Calculated properties

near-interface N_O in an a-HfO2/a-In3GaZn2O8 stack, at a depth of 0.5 Å in amorphous In3GaZn2O8 from interface 1 by HSE06 (remark: one site in one model; a metastable level; the glass itself may hold the carrier; this method missed its lab check) => ε(+1/0) − E_VBM, a-In3GaZn2O8 1.28 eV